Task: estimate the HISS result for TlTaF6 (110) (Fm-3m) (10.0 Å slab).
Answer: calculated direct band gap 6.278 eV

Task: estimate the HSEsol result for PbBrI (010) (Pnma) (11.2 Å slab).
Answer: calculated direct band gap 3.345 eV